Calculated properties

TPSS predicts that cubic Li$_{2}$S(1 1 1) (9.9-Å-thick slab) has a conduction band minimum below the vacuum level of 0.9 eV. As measured, GaP (zincblende, F-43m) has an electron affinity of 3.8 eV (298 K). HSE06@PBE predicts that wurtzite GaP(11$\bar{2}$0) (3.9-Å-thick slab) has a conduction band minimum below the vacuum level of 3.5 eV. r²SCAN gives a freestanding sheet of SnS$_{2}$ a conduction band minimum below the vacuum level of 5.3 eV. PBE+D3(BJ) predicts that beta-NaFeO2-type MgSiN$_{2}$(0 1 0) (16.2-Å-thick slab) has a conduction band minimum below the vacuum level of 2.6 eV. PBE gives rhombohedral ordered Sn$_{0.5}$Ge$_{0.5}$Se(11$\bar{2}$0) in R3m (8.2-Å-thick slab) a conduction band minimum below the vacuum level of 3.9 eV. HSE06@PBE gives a freestanding sheet of trigonal Ge$_{2}$Sb$_{2}$S$_{5}$ in P$\bar{3}$m1 (thickness 1 layer) a conduction band minimum below the vacuum level of 4.7 eV. HSE06@PBE predicts that a freestanding sheet of monoclinic In$_{2}$Ga$_{2}$SSe$_{3}$ in Cm (2 monolayers) (remark: doubtful) has a conduction band minimum below the vacuum level of 4.5 eV. PBE gives a slab cut parallel to the (001) plane of CaBr$_{2}$ (approximately 11 Å thick, with Sr on the outermost Ca sites) a conduction band minimum below the vacuum level of 1.9 eV. Experiment gives CdS (P63mc) an electron affinity of 4.5 eV (approximate value). r²SCAN gives wurtzite CdS(11$\bar{2}$0) (8.3-Å-thick slab) a conduction band minimum below the vacuum level of 4.1 eV. PBEsol gives orthorhombic HfSnO$_{4}$(0 1 0) in Cmmm (10.4-Å-thick slab) a conduction band minimum below the vacuum level of 5.9 eV. HSEsol predicts that orthorhombic InGa$_{2}$As$_{3}$(1 0 0) in Imm2 (8.1-Å-thick slab) has a conduction band minimum below the vacuum level of 3.8 eV. PBEsol+D3(BJ) predicts that the (100) surface of InGaP2 in Pmn21 (8.0 Å film) has a conduction band minimum below the vacuum level of 4.0 eV. Experimentally, ZnS (cubic, F-43m) has an electron affinity of 3.9 eV (298 K). HSE06@PBE gives 6H-ZnS(10$\bar{1}$0) (10.9-Å-thick slab) a conduction band minimum below the vacuum level of 3.7 eV. HSE06 gives trigonal Sc$_{2}$O$_{3}$(0001) in P$\bar{3}$m1 (11.1-Å-thick slab) a conduction band minimum below the vacuum level of 2.4 eV. PBE predicts that rhombohedral Cd$_{2}$Zn$_{3}$Se$_{2}$Te$_{3}$(11$\bar{2}$0) in R3m (6.6-Å-thick slab) has a conduction band minimum below the vacuum level of 3.9 eV. Experimentally, SnO (P4/nmm) has an electron affinity of 3.8 eV (printed film about 4 nm thick, UPS). WC gives a freestanding sheet of tetragonal SnO (2 monolayers) a conduction band minimum below the vacuum level of 3.5 eV. RPBE gives rhombohedral Ca$_{2}$NI(11$\bar{2}$0) in R$\bar{3}$m (7.5-Å-thick slab) a conduction band minimum below the vacuum level of 2.0 eV. PBE predicts that rhombohedral ordered Cs$_{0.5}$K$_{0.5}$Br(11$\bar{2}$0) in R$\bar{3}$m (5.0-Å-thick slab) has a conduction band minimum below the vacuum level of 1.6 eV. In experiments on SiO2 (phase not stated), the electron affinity is 0.9 eV. HSEsol predicts that β-cristobalite SiO$_{2}$(1 1 0) in I$\bar{4}$2d (5.3-Å-thick slab) has a conduction band minimum below the vacuum level of 2.9 eV. PBE gives trigonal Be$_{2}$BiI(11$\bar{2}$0) in P3m1 (10.3-Å-thick slab) (remark: doubtful: the cells may differ in a second way, such as a distortion that only some of them made, so their differences needn't come from the stated change) a conduction band minimum below the vacuum level of 3.4 eV. PBEsol gives trigonal In$_{2}$CO(11$\bar{2}$0) in P3m1 (7.4-Å-thick slab) a conduction band minimum below the vacuum level of 4.9 eV. PBE predicts that Ruddlesden-Popper Ba$_{2}$SnO$_{4}$(0 0 1) (13.3-Å-thick slab) has a conduction band minimum below the vacuum level of 1.0 eV. PBEsol gives orthorhombic MgSiO$_{3}$ perovskite(0 0 1) (4.8-Å-thick slab) a conduction band minimum below the vacuum level of 2.4 eV. HSE06@PBE gives the (110) surface of GeSiO4 in I41md (8.6 Å film) a conduction band minimum below the vacuum level of 5.1 eV. LDA gives trigonal HgZn$_{2}$Te$_{3}$(11$\bar{2}$0) in P3m1 (8.8-Å-thick slab) a conduction band minimum below the vacuum level of 4.1 eV. PBE gives a sheet of PbZnO2 in P4mm (3 layers) (remark: doubtful) a conduction band minimum below the vacuum level of 3.9 eV. In the lab, HfO2 (phase not stated) shows an electron affinity of 2.7 eV. PBEsol gives rutile HfO$_{2}$(0 0 1) in P4$_{2}$/mnm (6.4-Å-thick slab) a conduction band minimum below the vacuum level of 2.3 eV. PBEsol gives rhombohedral ScZnAlO$_{4}$(11$\bar{2}$0) in R3m (4.8-Å-thick slab) a conduction band minimum below the vacuum level of 2.9 eV. PBE gives a freestanding sheet of WSTe (remark: doubtful) a conduction band minimum below the vacuum level of 4.4 eV. optB88-vdW gives diamond-cubic Ge(0 0 1) in Fd$\bar{3}$m (slab thickness 7.1 Å, H-passivated) a conduction band minimum below the vacuum level of 3.6 eV. RPBE+D3 gives a freestanding sheet of Sn$_{3}$GeS$_{4}$Se$_{4}$ (remark: doubtful) a conduction band minimum below the vacuum level of 5.3 eV. In experiments on Si3N4 (amorphous), the electron affinity is 2.1 eV. HSE06@PBE predicts that beta-Si$_{3}$N$_{4}$(0001) (4.4-Å-thick slab) has a conduction band minimum below the vacuum level of 4.1 eV.